| crystal | case | functional | remark | depth of the projectile at t = 1.3 fs [Å] | depth of the projectile at t = 24 fs [Å] | depth of the projectile at t = 44.4 fs [Å] | depth of the projectile at t = 64.8 fs [Å] | depth of the projectile at t = 85.7 fs [Å] | depth of the projectile at t = 103.9 fs [Å] |
|---|---|---|---|---|---|---|---|---|---|
| uncovered Pt(111) substrate | one impact of a neutral 6.8 eV Xe atom, incidence angle 45° from the surface normal, impact parameters 0.94 and 1.90 Å to two top-layer Pt atoms, slab at 0 K, depth measured from the topmost host atom, positive inward | r2SCAN molecular dynamics | one trajectory, not a mean | -4.24 | -3.72 | -3.26 | -2.80 | -2.35 | -2.06 |